Ta4GeSi7 in P4mm; DFT-r2SCAN; cell volume per atom: 14.7 A^3/atom
TiMoS3Te in P3m1; rVV10; density of states N(E) averaged over approximately EF ± 0.2 eV: 0.466 states/eV per atom; spin polarisation of the electronic states near the Fermi level: 27.24 %; Voigt–Reuss–Hill shear modulus: 23.10 GPa; isotropic Young's modulus in the Voigt–Reuss–Hill (VRH) scheme: 60.13 GPa; stiffness matrix element C11: 151.4 GPa; stiffness matrix element C12: 46.47 GPa